DFT-r2SCAN predicts that In4Pt2Y5(110) (Pbam) has a specific surface energy of 1.24 J/m^2.

r2SCAN+rVV10 gives InZn6Cd4LiS12(001) (P2/m) an E_vac − E_VBM (semilocal DFT) of 6.85 eV and an EA (semi-local DFT) of 5.04 eV.

r2SCANh gives MgAg15SiP15N32 (P1) a magnetic moment of 0.00 μ_B/atom.

DFT-r2SCAN predicts that W3SeF16 (P1) has an electronic part of the relative permittivity at the r²SCAN level of 2.51.

DFT-r2SCAN predicts that Ru3Ta2Mg2 (I4/mmm) has a shear modulus of elasticity of 95 GPa and a Young's modulus of elasticity of 229 GPa.

RPBE gives the (010) surface of YNi4In (Cmmm) a DFT (RPBE) adsorption energy for N* of -0.19 eV.

DFT-r2SCAN predicts that Ti4Cu3LaO12 (Im-3) (remark: the magnetic order is undecided) has a magnetic moment of 0.10 μ_B/atom.

r2SCAN+rVV10 predicts that the (10-12) surface of Sr2CaF6 (P-3m1) has a specific surface energy of 0.52 J/m^2.

DFT-r2SCAN predicts that Nb4O5 (P42/nmc) has a formation enthalpy of -2.41 eV per atom.

DFT-HSE06 gives In3CdMgCu3Si4S16 (Pc) a calculated band-gap energy (incl. SOC) of 2.74 eV.

r2SCAN+rVV10 gives Th5Mn2Ni2N9 (I4/mmm) a theoretical density of 10.11 g/cm³, a signed distance to the hull of all other phases (positive above) of 192 meV/atom, a cohesive energy (E_coh) of 6.36 eV per atom and a total density of states (TDOS) at EF of 0.21 per eV per atom.

DFT-r2SCAN gives Zn11SnTe8Se4 (P1) an electronic part of the relative permittivity at the r²SCAN level of 8.15.

DFT-r2SCAN gives the (100) surface of MgSO4 (I-4) an ionisation energy of 8.57 eV.

DFT-r2SCAN gives In7SnGe7BO28 (P1) a formation enthalpy of -1.84 eV per atom.

r2SCAN+rVV10 gives BaY4Ga5 (Cmcm) (remark: the magnetic order is undecided) a magnetic moment of 0.07 μ_B/atom.

r2SCAN+U gives Ru4Cu3O12 (Im-3) a compression modulus of 236 GPa.